First-principles data

[r2SCAN with spin–orbit coupling] SnSi2O6 [C2/c], electron carriers: Seebeck coefficient at 300 K (doping 1e+18 per cm³) = -403 μV/K, Seebeck coefficient at 300 K (doping 1e+19 per cm³) = -213 μV/K, Seebeck coefficient at 300 K (doping 1e+20 per cm³) = -69 μV/K
[r2SCAN with spin–orbit coupling] InAlO3 [Pnma], electron carriers: Seebeck coefficient at 300 K (doping 1e+18 per cm³) = -340 μV/K, Seebeck coefficient at 300 K (doping 1e+19 per cm³) = -157 μV/K, Seebeck coefficient at 300 K (doping 1e+20 per cm³) = -44 μV/K